First-principles data

Compound & System & Theory & Remark & Absolute IR intensity A per cell (E-field perpendicular to the surface) [km/mol] \\
\hline
low-cristobalite SiO2(101) (single-silanol coverage: 4.9 nm⁻²) & band of the bend of OH bonded to Si (mixed with the Si-O stretch of OH bonded to Si; the higher in wavenumber of 2 such; one mode per cell) at the reacting site after the step O-H* + HfCl4 → O-HfCl3* + HCl, cell area 1.6 nm² & GGA-PBEsol & not checked against measurements; the product may have lower forms & 4.1 \\